Calculated properties

AlSBr (space group P2_1/m) | RPA@r²SCAN | formation energy -1.43 eV per atom